La2N [P4/mmm, no. 123]; r²SCAN; formation enthalpy -1.0 eV/atom
Ta2PbO6 [P4/mmm, no. 123]; r²SCAN+rVV10; formation enthalpy -2.8 eV/atom
ordered CdS0.75Se0.25 [Cm, no. 8]; optB88-vdW (remark: doubtful: it includes the strain energy of another functional's geometry); formation enthalpy -0.7 eV/atom
Rh2Pd [I4/mmm, no. 139]; TM; formation enthalpy 0.1 eV/atom
PbHf3 [Pm-3m, no. 221]; RPA@r²SCAN; formation enthalpy 0.0 eV/atom
InZnHf2 [P4/mmm, no. 123]; HSE (remark: doubtful: it includes the strain energy of another functional's geometry); formation enthalpy -0.2 eV/atom
InGa2BP4 [Cm]; GGA-PBEsol; formation enthalpy -0.2 eV/atom
In2GaAsSb2 [Cm]; GGA-PBEsol; formation enthalpy 0.0 eV/atom